{"compound": "Al₂SbAs", "space_group": "P4̄m2", "system": "nickel at an interstitial site, an ordered alloy", "method": "r2SCAN+rVV10", "Bader charge on Ni for defect charge state q = +2 [e]": 0.24, "Bader charge on Ni for defect charge state q = +1 [e]": -0.36, "Bader charge on Ni for defect charge state q = 0 [e]": -0.52}
{"compound": "pristine Si(001)(2×1)", "system": "band of the antisymmetric deformation of SiH3 bonded to C (mixed with the umbrella of SiH3 bonded to C; 2 modes per cell) at the reacting site after the step SiH4(g) → SiH3* + H* (at the two atoms of one dimer (bare Si and bare C)), 2.4 nm² cell", "method": "rev-vdW-DF2", "remark": "another conformer than in r2SCAN+rVV10; the product may have lower forms", "intensity-weighted average harmonic wavenumber [cm-1]": 904}
{"compound": "amorphous HfO2 on monolayer MoS2", "system": "O atom (bonded to 5 Hf at 2.13 to 2.79 Å; 2.3 Å from the defect's centre; 6.1 Å into the amorphous HfO2 from the other interface) at an O vacancy (charge +2; 6.1 Å into the amorphous HfO2 from the interface) in a stack", "method": "HSE06 on HSE06+D3(BJ) geometries", "remark": "one small model of the interface; includes a wider rearrangement of the stack", "ground-state intrinsic atomic orbital (IAO) charge on the oxygen atom [e]": -0.83}
{"compound": "bare Mo(110)", "system": "band of the in-plane vibration of H bonded to three Mo (mixed with the up-and-down vibration of H bonded to three Mo; the higher in wavenumber of 2 such; one mode per cell) at the reacting site after the step aniline → NHPh* + H* (aniline dissociates at a bond to H), 1.1 nm² cell", "method": "r2SCAN+rVV10", "remark": "not checked against measurements; the product may have lower forms", "infrared band strength per cell for out-of-plane polarisation [km/mol]": 0.0}
{"compound": "α-cristobalite SiO₂(101) surface with 4.9 single silanol groups per nm²", "system": "band of the rock of CH3 bonded to N (mixed with the antisymmetric N-C stretch of CH3 bonded to N; bend of OH bonded to Si; the 3rd highest in wavenumber of 3 such; one mode per cell) at the reacting site before the step O-Mo(NMe2)3* → O-MoH(NMe2)2* + MeN=CH2 (earlier: Mo(NMe2)4 binds at O-H and loses NMe2 as HNMe2), 1.6 nm² cell", "method": "GGA-PBEsol", "remark": "not checked against measurements", "infrared band strength per cell for out-of-plane polarisation [km/mol]": 1.2}
{"compound": "rupture of the Si–O linkage of Si(OSiH₃)(OH)F-OSiH₃ (a molecular model of SiO₂) on attack by HF together with H₃PO₄ in water", "system": "3 further explicit waters, etchant at 1 mol/L, its parts already together, associative path", "method": "ωB97M-V/C-PCM//B3LYP-D4", "remark": "this method missed its lab check; the change with temperature is unreliable", "log10 of the reaction rate per bond in 1/s from the Eyring equation at 80 °C with the preassociated etchant complex at 1 M": 4.0, "log10 of the reaction rate per bond in 1/s from the Eyring equation at 160 °C with the preassociated etchant complex at 1 M": 3.7}
{"compound": "gas-phase dissociative ionization Mn(OH)(Me-amd) + e⁻ → Mn(OH) + Me-amd⁺ (rearranged) + 2 e⁻", "system": "Me-amd: N,N'-dimethylacetamidinato", "method": "ωB97M-V//ωB97X-D3(BJ)", "remark": "not checked against measurements", "thermochemical threshold at 0 K [eV]": 12.08}
{"compound": "amorphous ternary oxide containing gallium and zinc in a mole ratio of 2 to 1", "system": "Ga atom (neighbours O at 1.81, 1.82, 1.86 and 1.88 Å; nearest metal Ga at 2.76 Å; 7.75 Å from the defect) at an O vacancy holding one H (charge 0; as H on metal; the missing O was bonded to 2 Ga and 1 Zn; nearest metals Ga at 1.8 Å, Ga at 1.8 Å, Zn at 2.2 Å, Ga at 3.0 Å and Zn at 3.1 Å)", "method": "r²SCAN", "remark": "a learned potential made the glass; this form is never the stable one in HSE06", "s-orbital spin population in the atom's PAW sphere [electrons]": 0.002, "α minus β p-electron population in the atom's PAW sphere [electrons]": 0.001, "d component of the site-projected spin magnetisation (PAW sphere) [electrons]": 0.001}